Computed values

- single B atom on a pristine freestanding 1H-WSe<sub>2</sub> monolayer: r2SCAN+rVV10 (remark: barely checked against measurements; a lower site may be missing) E<sub>b</sub> (most stable site, vs. free atom, positive when bound) 3.22 eV
- metal-ferroelectric-metal stack of (111)-oriented Pca2_1 Hf<sub>0.5</sub>Zr<sub>0.5</sub>O<sub>2</sub> and Rh(111) electrodes at zero bias, 6 cation planes thick, ordered alloy, fcc Rh strained to fit the film, abrupt single-domain model, polarization counted from cubic fluorite, with 1/2 N added for each outermost cation at its top interface, at the bottom electrode: PBEsol with a finer k-mesh on r2SCAN+rVV10 geometries (remark: the same calculation in r2SCAN+rVV10 missed its lab check; includes any change in the interface's bonding) switching-induced shift of the electron injection barrier (P away from minus toward the electrode) -0.07 eV
- a-Si<sub>3</sub>N<sub>4</sub> with NH<sub>2</sub> and NH surface densities of 4.3 and 4.3 nm⁻², band of the symmetric N-H stretch of hydrogen-bonded NH2 bonded to Si (one mode per cell) at the reacting site before the step N-H* + Hf(NMe2)4 → N-Hf(NMe2)3* + HNMe2, lateral cell size 1.2 nm²: DFT (PBEsol) (remark: not checked against measurements; one small patch, and a learned potential made the glass; rough, from few k-points) in-plane IR intensity per cell (x + y) 270 km/mol
- HfO2/SiO2 on Si(001), O vacancy (charge 0; 1.1 Å into the amorphous HfO2 from the SiO2/HfO2 interface nearest the channel's upper face; nearest its centre are Hf at 2.0 Å, Hf at 2.1 Å and Hf at 2.2 Å) in a stack: PBEsol on HSE06 geometries (remark: atoms' shifts narrowly missed their lab check; one small model of the interface) defect-induced initial-state Hf 4f CLS of a single atom at 2.0 Å from the centre of the defect 0.01 eV, defect-induced initial-state Hf 4f CLS of a single atom at 2.1 Å from the centre of the defect 0.03 eV, defect-induced initial-state Hf 4f CLS of a single atom at 2.2 Å from the centre of the defect -0.10 eV, defect-induced initial-state O 1s CLS of a single atom at 2.5 Å from the centre of the defect 0.16 eV, defect-induced initial-state O 1s CLS of a single atom at 2.6 Å from the centre of the defect 0.10 eV, defect-induced O 1s core-level binding energy shift (initial-state approximation, single atom at 2.8 Å from the defect centre, lower-valued of 2 groups there) 0.00 eV
- zinc-blende GeSi, F<sub>i</sub>–B<sub>Si</sub> pair, an ordered alloy, charge -1, spin 1/2, about C3v symmetry, nucleus: Ge with 4 Si at 2.39 to 2.40 Å, 3.32 Å from the atom with the most spin, mean of 3 alike: DD-PBE0 on HSE06 geometries (remark: this charge is never the stable one; probably depends on the cell's size) integrated spin magnetization in the atom's Voronoi volume 0.017 electrons
- CW (P-6m2), Os<sub>i</sub>: PBEsol on r2SCAN geometries (remark: not checked against measurements) Os defect formation energy (reference: elemental bulk Os) 11.84 eV
- B-Nb2O5 (C2/c), Ta on Nb's site: DD-RSH-CAM Ta–O nearest-neighbour bond length for charge 0 1.81 Å, Δr(Ta) from the lattice site, q = 0 0.03 Å
- Bi<sub>3</sub>SbTe<sub>6</sub> (R-3m), C<sub>i</sub>, chemically ordered alloy, elemental reservoirs (Δμ<sub>i</sub> = 0 for all species): r2SCAN+rVV10 with HSE06 band edges (remark: a lower state may be missing; not checked against measurements) defect formation energy E^f for a mid-gap Fermi level 4.10 eV, preferred defect charge q with the electron chemical potential at mid-gap -2 e